{"formula": "layered hexagonal (held flat) ZnS with Cd on 41.7% of the cation sites", "case": "stress-free, one quasi-random Zn28Cd20S48 cell", "xc": "r2SCAN+rVV10", "remark": "not checked against measurements", "energy relative to the wurtzite phase [meV per formula unit]": 273.3}
{"formula": "Ir", "sg": "Fm-3m", "case": "solute In on the (111) surface, unreconstructed, with the B step (close-packed, with a triangular microfacet), on the vicinal (332) surface with terraces 12.5 Å wide, one In per 8.1 Å of step, with In attached to the step as an adatom", "xc": "PBEsol", "remark": "converged only to about 0.04 eV", "change in the work function from the clean surface's [eV]": -0.21}
{"formula": "IrAl", "sg": "Pm-3m", "case": "Mn on Al's site", "xc": "PBEsol on r2SCAN geometries", "remark": "not checked against measurements", "solution energy (against bulk Mn and bulk Al) [eV]": 1.32}
{"formula": "a shorted capacitor of polar (Pca21) Hf0.5Zr0.5O2 (001) between Ta(110) electrodes", "case": "8 cation planes thick, ordered alloy, bcc Ta strained to fit the film, abrupt single-domain model, polarization counted from cubic fluorite, polarized from bottom to top, with one O moved from the film's outermost layer into the electrode at the top interface, one per 79 Å², neutral cell, planes counted from the interface that the polarization points away from", "xc": "r2SCAN+rVV10", "remark": "not checked against measurements", "defect-induced band shift relative to the Fermi level in cation plane 7 [eV]": -0.09, "defect-induced band shift relative to the Fermi level in cation plane 8 [eV]": 0.07}
{"formula": "the reaction SiH3N(CH3)2* → N(CH3)2* + SiH3* on Si-terminated NbSi2(10-12) precovered with 3.9 CH3O per nm²", "case": "1.53 nm² cell", "xc": "harmonic transition-state theory on RPBE//rev-vdW-DF2", "remark": "an adsorbed state may be short-lived; only an estimate, as no saddle converged; may be too fast, as any rise to the separated fragments isn't counted; further bonds break past the saddle", "log10 of the forward rate constant in s⁻¹ (200 °C)": 9.8, "log10 of the forward rate constant in s⁻¹ (300 °C)": 10.3, "log10 of the forward rate constant in s⁻¹ (400 °C)": 10.7}
{"formula": "amorphous In-Ga-Zn-O (In:Ga:Zn = 5:1:6)", "case": "O atom (neighbours In at 2.09 Å (which has 5 O), Zn at 2.09 Å (5 O), In at 2.15 Å (6 O), In at 2.20 Å (6 O)), undefected host, quenched structure no. 7, broadening width 1 eV, energies corrected to reproduce the experimental peak in ZnO", "xc": "LAK with a full core hole on r2SCAN geometries", "remark": "not checked against measurements; a learned potential made the glass", "peak cross-section of the O K-edge absorption (1st of 4 peaks) [Mb]": 0.59, "peak cross-section of the O K-edge absorption (2nd of 4 peaks) [Mb]": 0.79, "peak cross-section of the O K-edge absorption (3rd of 4 peaks) [Mb]": 0.80, "peak cross-section of the O K-edge absorption (4th of 4 peaks) [Mb]": 0.34}
{"formula": "a-La₂O₃/a-SiO₂ interface with a nearby oxygen vacancy", "case": "d_int = 6.1 Å (in a-La₂O₃, from interface #1)", "xc": "r2SCAN", "remark": "one site in one model; shallow levels aren't counted; a nearby site is lower; a lower state of another sort isn't counted; includes a wider rearrangement of the stack; a lower structure may be missing", "stable charge with the Fermi level at the VBM of amorphous La2O3 [e]": 2, "stable charge with the Fermi level at the CBM of amorphous La2O3 [e]": -1}
{"formula": "TS for ligand exchange between W(CH₃)₆ and SiH₃N(CH₃)₂ in the gas phase giving W(N(CH₃)₂)(CH₃)₅ + SiH₃CH₃", "case": "singlet pathway", "xc": "ωB97X-D3(BJ)", "magnitude of the imaginary frequency [cm-1]": 293, "W-Si distance (additional bond between the two reactants) [Å]": 3.01, "W-Si Mayer bond order (additional bond between the two reactants)": 0.18, "W-H distance (additional bond between the two reactants) [Å]": 2.98, "W-H Mayer bond order (additional bond between the two reactants)": 0.14, "total Hirshfeld charge on the first reactant's atoms [e]": 0.00}
{"formula": "the gas-phase protolysis Si(CH3)(NH2)3 + NH3 → Si(NH2)4 + CH4", "xc": "transition-state theory with Eckart tunneling on r2SCAN-D4//ωB97X-D3(BJ)", "remark": "the same calculation in ωB97M-V missed its lab check on rates", "log10 of the rate constant in cm³ molecule⁻¹ s⁻¹ (100 °C, high-pressure limit)": -37.6, "log10 of the rate constant in cm³ molecule⁻¹ s⁻¹ (200 °C, high-pressure limit)": -32.7, "log10 of the rate constant in cm³ molecule⁻¹ s⁻¹ (300 °C, high-pressure limit)": -29.4, "log10 of the rate constant in cm³ molecule⁻¹ s⁻¹ (400 °C, high-pressure limit)": -27.1}
{"formula": "the gas-phase protolysis VCl4 + (CH3)2NNH2 → V(CH3N(CH3)NH)Cl3 + HCl", "xc": "transition-state theory with Eckart tunneling on r2SCAN-D4//ωB97X-D3(BJ)", "remark": "the same calculation in ωB97M-V missed its lab check on rates; overstated, as the saddle lies below the reactants", "log10 of the rate constant in cm³ molecule⁻¹ s⁻¹ (100 °C, high-pressure limit)": -11.6, "log10 of the rate constant in cm³ molecule⁻¹ s⁻¹ (200 °C, high-pressure limit)": -12.3, "log10 of the rate constant in cm³ molecule⁻¹ s⁻¹ (300 °C, high-pressure limit)": -12.7, "log10 of the rate constant in cm³ molecule⁻¹ s⁻¹ (400 °C, high-pressure limit)": -13.0}
{"formula": "HZO", "sg": "Pc", "case": "N_O-Sr_Hf complex, polar orthorhombic phase, Hf and Zr in alternate (001) planes, charge +2, at a 3-fold site of O, C1 symmetry, local vibrational mode: the highest of 2", "xc": "r2SCAN", "share of the mode's kinetic energy (on the defect's N)": 0.59, "share of the mode's kinetic energy (on an O 1.34 Å from the defect's N)": 0.26, "share of the mode's kinetic energy (on an O 1.36 Å from the defect's N)": 0.15}
{"formula": "a shorted capacitor of polar (Pca21) Hf0.5Zr0.5O2 (001) between Mo(110) electrodes", "case": "8 cation planes thick, ordered alloy, bcc Mo strained to fit the film, abrupt single-domain model, polarization counted from cubic fluorite, with 1/6 O removed for each outermost cation at its top interface, at the top electrode", "xc": "LDA on r2SCAN+rVV10 geometries", "remark": "the same calculation in r2SCAN+rVV10 missed its lab check; includes any change in the interface's bonding", "change in the electron barrier on polarization switching (pointing away from the electrode minus toward it) [eV]": 0.00}